Calculated properties

* Ru(EtCp)2 adsorbed on chlorinated rutile TiO2(110), with 2.6 terminal Cl and 2.6 bridging Cl per nm², coverage 0.87 per nm², intact: r2SCAN+rVV10 (remark: the gap nearly closes, so it's sensitive to the cell and method) Bader charge on the adsorbate (net, positive for electron loss) 0.31 e, vacuum-level change caused by the adsorbate -1.16 eV, size of the Hirshfeld-partitioned spin moment on the adsorbed species 0.29 μ_B
* quartz (SiO2) (P3221), silicon-site osmium, charge -1, spin 3/2, about C2 symmetry, nucleus: O with 1 Si at 1.60 Å and 1 Os at 1.93 Å, 1.93 Å from the atom with the most spin, mean of 2 alike: PBEsol on HSE06 geometries ¹⁷O Fermi contact term 0.28 MHz, A_dip(¹⁷O) (A∥ = A_iso + 2A_dip) 5.01 MHz, eQV_zz/h at the ¹⁷O nucleus -3.64 MHz, net unpaired spin inside the atomic Voronoi polyhedron 0.204 electrons